Calculated properties

delta-CsPbI3 (010) (space group Pnma), 9.5 Å thick
functional: GGA-PBEsol
surface energy σ: 0.16 J/m^2

Ag-Al compound AgAl (space group P-6m2), neutral Al vacancy defect, +0.8% biaxial strain in the (0001) plane, 36-atom supercell
functional: GGA-PBEsol
remark: doubtful
D(E) averaged from about 0.4 eV below to about 0.4 eV above EF: 0.242 states/eV per atom

chalcopyrite AgInSe2 (110), 8.8 Å thick
functional: HSE
calculated direct band gap: 1.874 eV
observed: bulk AgInSe2 (chalcopyrite, I-42d): band gap 1.2 eV (298 K)

Al3GaTe2SeS (space group P3m1)
functional: vdW-DF-cx
calculated bandgap: 0.66 eV

MoSeS (space group Pm)
functional: DFT-LDA
cell volume per atom: 18.4 Å3/atom

ZnAl2O4 spinel (space group Fd-3m)
functional: GGA-PBEsol
ΔEf: -2.67 eV atom⁻¹
observed: formation enthalpy -2071 kJ/mol, or -3.0668 eV/atom (298 K)

BaSnF4 (space group P4/nmm), Sb substituting for Sn, 1 in 4
functional: PBE+D3(BJ)
unit cell dimension a: 4.406 Å
length of lattice vector c: 10.51 Å
average of the 5 shortest interatomic distances from the doping site: 2.159 Å
change in cell volume per atom: -2.963 %

galena (PbS) (space group Fm-3m), neutral S vacancy, 32-atom cell, S-rich
functional: SevenNet-0 (machine-learned potential)
energy of formation: 1.48 eV

Ti2Cl3I2Br (space group Pm)
functional: PBE+D3(BJ)
ΔEf: -1.47 eV atom⁻¹

K2Be2AsP (11-20) (space group P-6m2), 7.6 Å thick
functional: PBE+D3(BJ)
IP: 3.72 eV

greenockite (CdS), (10-10) surface plane, 10.7 Å thick
functional: PBE0@PBE
calculated bandgap: 3.08 eV
observed: bulk CdS (greenockite, P63mc): band gap 2.4 eV

magnesium zinc telluride (Mg2Zn3Te5) (space group R3m), Cl substitutional on Te (site 4 of 5), site fraction 1/20
functional: GGA-PBEsol
unit cell dimension a: 4.379 Å
length of lattice vector c: 53.92 Å
average of the 4 shortest interatomic distances from the doping site: 2.688 Å
change in cell volume per atom: -0.442 %

MoSi2-type AlAu2 (001), 13.1 Å thick
functional: GGA-PBEsol
vacuum work function: 4.90 eV

Ge3Si3N8 (space group Pm), neutral Ge vacancy defect (site 3 of 3), calculated in a cell of 28 atoms
functional: GGA-PBE
remark: doubtful
largest atomic spin magnetic moment: 0.590 μ_B

AgCuAl2 (space group P2/m), Ge substituting for Al (next to 2 Ag, 6 Al and 4 Cu), under +2.4% of biaxial strain in the (001) plane (on the ordered crystal's own axes), 6.25% Ge
functional: PBE+D3(BJ)
D(E) averaged from about 0.4 eV below to about 0.4 eV above EF: 0.332 states/eV per atom

cesium potassium bromide (CsK3Br4) (space group Im-3m)
functional: GGA-PBE
unit cell dimension a: 8.291 Å